Simulation summary

band alignment (HSE06, as a correction to r2SCAN+rVV10) run on CdMg₃Se₃Te in Cm, No. 8, (223̄) slab, against: water finished: margin for making hydrogen at pH 7 by HSE06 = 0.32 eV, margin for making oxygen at pH 7 by HSE06 = 1.26 eV, limiting margin for splitting neutral water by HSE06 at the most stable face = 0.32 eV
band alignment (HSE06, as a correction to r2SCAN+rVV10) run on AsBeIZn in Pna2₁, No. 33, (010) slab, against: water finished: margin for making hydrogen at pH 7 by HSE06 = 1.16 eV, margin for making oxygen at pH 7 by HSE06 = 0.60 eV, limiting margin for splitting neutral water by HSE06 at the most stable face = 0.60 eV
band alignment (HSE06, as a correction to r2SCAN+rVV10) run on BaIn₂S₆Si in P3₁, No. 144, (112̄0) slab, against: water (remark: from the mean of two faces 0.3 eV apart) finished: margin for making hydrogen at pH 7 by HSE06 = 0.89 eV, margin for making oxygen at pH 7 by HSE06 = 1.23 eV, limiting margin for splitting neutral water by HSE06 at the most stable face = 0.89 eV
band alignment (HSE06, as a correction to r2SCAN+rVV10) run on AsP3S6 in P-1, (010) surface, against: water finished: margin for making hydrogen at pH 7 by HSE06 = 0.52 eV, margin for making oxygen at pH 7 by HSE06 = 1.18 eV, limiting margin for splitting neutral water by HSE06 at the most stable face = 0.52 eV
band alignment (HSE06, as a correction to r2SCAN+rVV10) run on In4Al2S9 in Cmc21, (010) surface, against: water finished: margin for making hydrogen at pH 7 by HSE06 = -0.59 eV, margin for making oxygen at pH 7 by HSE06 = 2.02 eV, limiting margin for splitting neutral water by HSE06 = -0.59 eV
band alignment (HSE06, as a correction to r2SCAN+rVV10) run on CdMg₃Te₄ in P4̄3m, No. 215, (110) slab, against: water finished: margin for making hydrogen at pH 7 by HSE06 = 0.54 eV, margin for making oxygen at pH 7 by HSE06 = 0.98 eV, limiting margin for splitting neutral water by HSE06 at the most stable face = 0.54 eV
band alignment (HSE06, as a correction to r2SCAN+rVV10) run on GeLiMgS₃ in P3̄1m, No. 162, (0001) slab, against: water finished: margin for making hydrogen at pH 7 by HSE06 = 2.53 eV, margin for making oxygen at pH 7 by HSE06 = -0.56 eV, limiting margin for splitting neutral water by HSE06 at the most stable face = -0.56 eV